hcp Ti(0001) / C54 TiSi2(001) junction, stack reads bottom to top, 19-to-7 surface-cell matching with strain ≤ 0.9%, crystal-to-crystal rotation of close-packed rows 11°, lattice constants a < b < c by LDA + Landauer transport (remark: the same calculation in r2SCAN missed its lab check on sharp joins of pure metals; an idealized interface; may not be converged; its magnetic state is unsure) => specific resistance 3.43 fΩ m², electron reflection coefficient R (mean), bottom Ti side incidence 72.9 %, R̄ for electrons incident from the upper TiSi2 62.6 %, G/A (Landauer) 0.1972 ×10¹⁵ S/m²